First-principles data

We ran DD-PBE0 on N on O's site in amorphous InGaZnO4 (at an O site originally bonded to Ga at 1.91 Å, In at 2.14 Å, In at 2.26 Å, In at 2.33 Å, Fermi level at the conduction band minimum, against ½N2 and ½O2) (remark: a learned potential made the glass; not checked against measurements, and a related check on crystals missed; a single hole may be bound too weakly; one site in one model) and found that its formation energy of the defect in the 0 charge state is 4.95 eV. We ran rev-vdW-DF2 on RuCl(CO)3 adsorbed on Ru(0001) (remark: this method missed its lab check) and found that its ΔE_form, energy zero set by solid Ru and CH₄, H₂O, HCl and H₂ gases is 2.05 eV. We ran RPBE//rev-vdW-DF2 on CC(O)CHCO on Mo(111) (remark: the same calculation in rev-vdW-DF2 missed its lab check) and found that its formation energy referenced to gas-phase CH₄, H₂O and H₂ is 5.05 eV.